First-principles data

Task: estimate the r2SCAN result for monoclinic MgB12C2.
Answer: field gradient Vzz (Mg) -2.27 ×10²¹ V/m², field gradient's asymmetry (Mg) 0.10, quadrupole coupling size (Mg) 10.9 MHz, highest NQR line (Mg) 3.27 MHz, field gradient Vzz (C) 0.70 ×10²¹ V/m² and field gradient's asymmetry (C) 0.47

Task: estimate the r2SCAN result for Ti5ZrC6 (C2/m, No. 12).
Answer: field gradient Vzz (Zr) -0.04 ×10²¹ V/m²

Task: estimate the r2SCAN result for Ru4Mg4Y5 (I4/m, No. 87).
Answer: field gradient Vzz (Mg) 1.53 ×10²¹ V/m², field gradient's asymmetry (Mg) 0.67, quadrupole coupling size (Mg) 7.38 MHz, highest NQR line (Mg) 2.06 MHz, field gradient Vzz (Ru) -1.03 ×10²¹ V/m² and field gradient's asymmetry (Ru) 0.87

Task: estimate the r2SCAN result for IrFe2W (I-4m2, No. 119).
Answer: field gradient Vzz (W) -4.71 ×10²¹ V/m² and field gradient's asymmetry (W) 0.00

Q: What does r2SCAN give for La3Rh2Pd2Sn4 (Immm)?
A: The field gradient Vzz (Rh) is -1.54 ×10²¹ V/m², the field gradient's asymmetry (Rh) is 0.10, the field gradient Vzz (Pd) is 14.8 ×10²¹ V/m², the field gradient's asymmetry (Pd) is 0.38, the quadrupole coupling size (Pd) is 237 MHz and the highest NQR line (Pd) is 69.1 MHz.

Q: What does r2SCAN give for Ca2La2Co (P4/mmm)?
A: The field gradient Vzz (La) is -6.57 ×10²¹ V/m², the field gradient's asymmetry (La) is 0.86, the quadrupole coupling size (La) is 32.7 MHz, the highest NQR line (La) is 6.45 MHz, the field gradient Vzz (Co) is -8.95 ×10²¹ V/m² and the field gradient's asymmetry (Co) is 0.00.

Task: estimate the r2SCAN result for AuCsO2 (Cmcm, No. 63).
Answer: field gradient Vzz (Cs) 4.11 ×10²¹ V/m², field gradient's asymmetry (Cs) 0.13, quadrupole coupling size (Cs) 0.341 MHz, highest NQR line (Cs) 0.073 MHz, field gradient Vzz (O) -14.2 ×10²¹ V/m² and field gradient's asymmetry (O) 0.37

Q: What does r2SCAN give for SnSc2P (R-3m, No. 166)?
A: The field gradient Vzz (P) is 0.26 ×10²¹ V/m² and the field gradient's asymmetry (P) is 0.00.

Task: estimate the r2SCAN result for NiY (Cmcm, No. 63).
Answer: field gradient Vzz (Y) -2.27 ×10²¹ V/m², field gradient's asymmetry (Y) 0.56, field gradient Vzz (Ni) 2.62 ×10²¹ V/m², field gradient's asymmetry (Ni) 0.54, quadrupole coupling size (Ni) 10.3 MHz and highest NQR line (Ni) 5.37 MHz

Q: What does r2SCAN give for InZn7Ba2 (P-4m2, No. 115)?
A: The field gradient Vzz (Ba) is -0.88 ×10²¹ V/m², the field gradient's asymmetry (Ba) is 0.07, the quadrupole coupling size (Ba) is 5.04 MHz, the highest NQR line (Ba) is 2.52 MHz, the field gradient Vzz (In) is -7.18 ×10²¹ V/m² and the field gradient's asymmetry (In) is 0.00.

Task: estimate the r2SCAN result for La2RuIn8 (P4/mmm).
Answer: field gradient Vzz (La) -0.17 ×10²¹ V/m², field gradient's asymmetry (La) 0.00, quadrupole coupling size (La) 0.847 MHz, highest NQR line (La) 0.182 MHz, field gradient Vzz (Ru) -1.43 ×10²¹ V/m² and field gradient's asymmetry (Ru) 0.00

Q: What does r2SCAN give for UCs4O5 (I4/m, No. 87)?
A: The field gradient Vzz (Cs) is 18.1 ×10²¹ V/m², the field gradient's asymmetry (Cs) is 0.09, the quadrupole coupling size (Cs) is 1.50 MHz, the highest NQR line (Cs) is 0.321 MHz, the field gradient Vzz (U) is 33.7 ×10²¹ V/m² and the field gradient's asymmetry (U) is 0.00.

Task: estimate the r2SCAN result for V4Sc2Si5 (Ibam, No. 72).
Answer: field gradient Vzz (Sc) -0.72 ×10²¹ V/m², field gradient's asymmetry (Sc) 0.66, quadrupole coupling size (Sc) 3.86 MHz and highest NQR line (Sc) 0.789 MHz

Q: What does r2SCAN give for Ti6VGa5 (P2/m)?
A: The field gradient Vzz (V) is -1.45 ×10²¹ V/m², the field gradient's asymmetry (V) is 0.88, the quadrupole coupling size (V) is 1.82 MHz and the highest NQR line (V) is 0.359 MHz.

Task: estimate the r2SCAN result for Ni3Si (Pm-3m).
Answer: field gradient Vzz (Ni) -5.10 ×10²¹ V/m², field gradient's asymmetry (Ni) 0.00, quadrupole coupling size (Ni) 20.0 MHz, highest NQR line (Ni) 9.98 MHz and field gradient Vzz (Si) 0.00 ×10²¹ V/m²

Q: What does r²SCAN+U give for MnZn2F6 (R3, No. 146)?
A: The field gradient Vzz (Mn) is 1.97 ×10²¹ V/m², the field gradient's asymmetry (Mn) is 0.00, the quadrupole coupling size (Mn) is 15.7 MHz and the highest NQR line (Mn) is 4.72 MHz.

Task: estimate the r2SCAN result for Y2LaCa (P4mm, No. 99).
Answer: field gradient Vzz (Ca) -0.58 ×10²¹ V/m², field gradient's asymmetry (Ca) 0.00, quadrupole coupling size (Ca) 0.573 MHz, highest NQR line (Ca) 0.123 MHz, field gradient Vzz (La) -2.46 ×10²¹ V/m² and field gradient's asymmetry (La) 0.00

Q: What does r²SCAN+U give for inverse spinel Ga2CuO4 (P4_122, No. 91)?
A: The field gradient Vzz (Cu) is -23.2 ×10²¹ V/m², the field gradient's asymmetry (Cu) is 0.03, the quadrupole coupling size (Cu) is 123 MHz and the highest NQR line (Cu) is 61.7 MHz.

Task: estimate the r2SCAN result for Pa2O2Se (P-3m1, No. 164).
Answer: field gradient Vzz (O) 0.25 ×10²¹ V/m², field gradient's asymmetry (O) 0.04, quadrupole coupling size (O) 0.154 MHz, highest NQR line (O) 0.046 MHz, field gradient Vzz (Se) 3.25 ×10²¹ V/m² and field gradient's asymmetry (Se) 0.09

Task: estimate the r2SCAN result for Sc8CoIn3 (P63mc).
Answer: field gradient Vzz (Co) 1.59 ×10²¹ V/m², field gradient's asymmetry (Co) 0.00, quadrupole coupling size (Co) 16.2 MHz, highest NQR line (Co) 3.47 MHz, field gradient Vzz (In) 5.27 ×10²¹ V/m² and field gradient's asymmetry (In) 0.65

Q: What does r²SCAN+rVV10 give for PtC4N2H16Cl6 (Immm, No. 71)?
A: The field gradient Vzz (N) is 1.55 ×10²¹ V/m², the field gradient's asymmetry (N) is 0.97, the quadrupole coupling size (N) is 0.766 MHz, the highest NQR line (N) is 0.760 MHz, the field gradient Vzz (C) is 4.09 ×10²¹ V/m² and the field gradient's asymmetry (C) is 0.03.

Q: What does r²SCAN+rVV10 give for TiRbSeS2 (P-1, No. 2)?
A: The field gradient Vzz (Rb) is 3.52 ×10²¹ V/m², the field gradient's asymmetry (Rb) is 0.17, the quadrupole coupling size (Rb) is 11.4 MHz, the highest NQR line (Rb) is 5.71 MHz, the field gradient Vzz (Ti) is 3.08 ×10²¹ V/m² and the field gradient's asymmetry (Ti) is 0.61.

Task: estimate the r2SCAN result for CaRh3Sn2 (P6mm).
Answer: field gradient Vzz (Sn) -19.0 ×10²¹ V/m² and field gradient's asymmetry (Sn) 0.00

Task: estimate the r2SCAN result for Ag6Zn3Ga2 (P-1).
Answer: field gradient Vzz (Ga) 5.75 ×10²¹ V/m², field gradient's asymmetry (Ga) 0.68, quadrupole coupling size (Ga) 23.8 MHz and highest NQR line (Ga) 12.8 MHz

Q: What does r2SCAN give for ZnRhF6 (P-31c)?
A: The field gradient Vzz (Zn) is -1.37 ×10²¹ V/m², the field gradient's asymmetry (Zn) is 0.00, the quadrupole coupling size (Zn) is 4.04 MHz, the highest NQR line (Zn) is 1.21 MHz, the field gradient Vzz (Rh) is 24.0 ×10²¹ V/m² and the field gradient's asymmetry (Rh) is 0.00.

Task: estimate the r2SCAN result for RuHf6Sb2 (P-62m, No. 189).
Answer: field gradient Vzz (Ru) 18.1 ×10²¹ V/m², field gradient's asymmetry (Ru) 0.00, quadrupole coupling size (Ru) 202 MHz, highest NQR line (Ru) 60.5 MHz, field gradient Vzz (Sb) -2.72 ×10²¹ V/m² and field gradient's asymmetry (Sb) 0.00

Q: What does r2SCAN give for AlAu2Pd5 (I4/mmm, No. 139)?
A: The field gradient Vzz (Al) is -0.47 ×10²¹ V/m², the field gradient's asymmetry (Al) is 0.00, the quadrupole coupling size (Al) is 1.67 MHz and the highest NQR line (Al) is 0.501 MHz.

Task: estimate the r2SCAN result for Pd4ScLa2Si3 (P-4m2, No. 115).
Answer: field gradient Vzz (La) 7.56 ×10²¹ V/m², field gradient's asymmetry (La) 0.28, quadrupole coupling size (La) 37.6 MHz, highest NQR line (La) 8.00 MHz, field gradient Vzz (Sc) 4.54 ×10²¹ V/m² and field gradient's asymmetry (Sc) 0.00

Task: estimate the r2SCAN result for InRh5Fe4 (P4/mmm, No. 123).
Answer: field gradient Vzz (In) -5.40 ×10²¹ V/m², field gradient's asymmetry (In) 0.00, quadrupole coupling size (In) 101 MHz and highest NQR line (In) 16.8 MHz

Q: What does r2SCAN give for La4Mg3Rh2 (P2/m)?
A: The field gradient Vzz (Rh) is 11.4 ×10²¹ V/m² and the field gradient's asymmetry (Rh) is 0.85.

Task: estimate the r2SCAN result for PdRbF4 (C2/c, No. 15).
Answer: field gradient Vzz (Rb) -2.19 ×10²¹ V/m², field gradient's asymmetry (Rb) 0.17, quadrupole coupling size (Rb) 7.08 MHz and highest NQR line (Rb) 3.56 MHz

Task: estimate the r2SCAN result for Ag3SeF (P2_1/c, No. 14).
Answer: field gradient Vzz (Se) 9.85 ×10²¹ V/m², field gradient's asymmetry (Se) 0.92, field gradient Vzz (F) -2.66 ×10²¹ V/m² and field gradient's asymmetry (F) 0.79